Computed values

[PBEsol] ScAg, film with its surfaces parallel to the (110) planes, about 10 Å thick, with Li for the outermost Sc: average DOS within approximately ±0.2 eV of the Fermi level = 0.556 states/eV per atom
[PBE] B2 NiAl in Pm-3m, (110) surface, 10.1 Å film: average DOS within approximately ±0.2 eV of the Fermi level = 0.501 states/eV per atom
[PBEsol] Fe2Ni in I4/mmm, tetragonal, (110) slab, 8.6 Å film: average DOS within approximately ±0.2 eV of the Fermi level = 1.016 states/eV per atom, spin polarization around the Fermi energy = -43.09 %, largest atomic spin magnetic moment = 2.835 μB
[PBEsol] YInN2 in P4/mmm, tetragonal, (110) slab, 4.8 Å film: average DOS within approximately ±0.2 eV of the Fermi level = 0.098 states/eV per atom
[PBE] VN in P63mc, (11-20) surface, 4.5 Å film: average DOS within approximately ±0.2 eV of the Fermi level = 0.680 states/eV per atom
[PBE] δ′-NbN in P63/mmc, (11-20) surface, 8.9 Å film: average DOS within approximately ±0.2 eV of the Fermi level = 0.411 states/eV per atom
[PBEsol] Zr2CSe in R-3m, rhombohedral, (11-20) slab, 3.5 Å film: average DOS within approximately ±0.2 eV of the Fermi level = 0.821 states/eV per atom
[MS2] AuGe2 in Fm-3m, cubic: average DOS within approximately ±0.2 eV of the Fermi level = 0.506 states/eV per atom, mean Fermi speed = 8.779 10⁵ m/s
[PBEsol] Cu3Al in P21/m, monoclinic, (010) slab, 5.4 Å film (remark: doubtful): average DOS within approximately ±0.2 eV of the Fermi level = 0.322 states/eV per atom
[LDA] ordered Sn0.5Ge0.5 in P-6m2, hexagonal, (0001) slab, 7.0 Å film, hydrogen-capped: average DOS within approximately ±0.2 eV of the Fermi level = 0.022 states/eV per atom
[PBE] bcc Mo, (111) slab, 4.5 Å film (remark: doubtful): average DOS within approximately ±0.2 eV of the Fermi level = 0.656 states/eV per atom
[LDA] BaCoNiAs2 in I-4m2, (100) surface, 8.1 Å film: average DOS within approximately ±0.2 eV of the Fermi level = 0.740 states/eV per atom, largest atomic spin magnetic moment = 0.000 μB
[LDA] SrLaGe4 in P6/mmm, hexagonal, (11-20) slab, 6.6 Å film: average DOS within approximately ±0.2 eV of the Fermi level = 0.495 states/eV per atom
[PBE] CoNiGeSi in P21, monoclinic, (001) slab, 13.6 Å film: average DOS within approximately ±0.2 eV of the Fermi level = 0.475 states/eV per atom
[LDA] TiMoN2 in P-6m2, hexagonal, (11-20) slab, 7.2 Å film: average DOS within approximately ±0.2 eV of the Fermi level = 0.655 states/eV per atom
[r²SCAN] NaO2 in Pnnm, orthorhombic, (010) slab, 5.6 Å film: average DOS within approximately ±0.2 eV of the Fermi level = 1.030 states/eV per atom
[PBE] TiSnS4 in C2/m, monoclinic, free-standing 2D crystal, 1 layer: average DOS within approximately ±0.2 eV of the Fermi level = 0.127 states/eV per atom
[r²SCAN] Ti3O5, film with its surfaces parallel to the (001) planes, about 10 Å thick, with V for the outermost Ti: average DOS within approximately ±0.2 eV of the Fermi level = 0.396 states/eV per atom, spin polarization around the Fermi energy = 99.79 %, largest atomic spin magnetic moment = 1.444 μB
[LDA] B27 FeB, (001) slab, 6.0 Å film: average DOS within approximately ±0.2 eV of the Fermi level = 0.637 states/eV per atom, spin polarization around the Fermi energy = -34.46 %, largest atomic spin magnetic moment = 2.212 μB
[LDA] Fe2CoNi in Pmmm, orthorhombic, (110) slab, 5.9 Å film: average DOS within approximately ±0.2 eV of the Fermi level = 1.471 states/eV per atom, spin polarization around the Fermi energy = -14.07 %, largest atomic spin magnetic moment = 2.320 μB
[r²SCAN] PtPdGeSi in Pmn21, orthorhombic, (100) slab, 7.2 Å film: average DOS within approximately ±0.2 eV of the Fermi level = 0.420 states/eV per atom
[AM05] rock-salt ZrN in Fm-3m, cubic, (110) slab, 8.0 Å film: average DOS within approximately ±0.2 eV of the Fermi level = 0.481 states/eV per atom
[revPBE] dhcp La, (0001) slab, 6.1 Å film: average DOS within approximately ±0.2 eV of the Fermi level = 1.673 states/eV per atom
[PBE] Ta3Ge2Si4 in C2, monoclinic, (001) slab, 13.3 Å film: average DOS within approximately ±0.2 eV of the Fermi level = 0.647 states/eV per atom
[PBE] ZrFePdSi2 in I-4m2, tetragonal, (100) slab, 7.7 Å film (remark: doubtful): average DOS within approximately ±0.2 eV of the Fermi level = 0.864 states/eV per atom
[PBE] SrFe2As2 in I4/mmm, tetragonal (remark: doubtful): average DOS within approximately ±0.2 eV of the Fermi level = 0.612 states/eV per atom
[PBE] orthorhombic PtSi in Pnma: average DOS within approximately ±0.2 eV of the Fermi level = 0.221 states/eV per atom
[rev-vdW-DF2] Ru3Ga in I4/mmm: average DOS within approximately ±0.2 eV of the Fermi level = 1.162 states/eV per atom, mean Fermi speed = 3.547 10⁵ m/s
[PBEsol] NiAs-type BiNi in P63/mmc, hexagonal, (10-10) slab, 10.7 Å film: average DOS within approximately ±0.2 eV of the Fermi level = 0.687 states/eV per atom
[PBEsol] Hf2Ti2C3N in R-3m, rhombohedral, (11-20) slab, 6.3 Å film: average DOS within approximately ±0.2 eV of the Fermi level = 0.397 states/eV per atom
[PBE] LiAg2Cd in P4/mmm, tetragonal, (110) slab, 9.1 Å film: average DOS within approximately ±0.2 eV of the Fermi level = 0.388 states/eV per atom
[PW91] Cd2Al5 in I4/mmm, tetragonal, (100) slab, 7.4 Å film (remark: doubtful): average DOS within approximately ±0.2 eV of the Fermi level = 0.486 states/eV per atom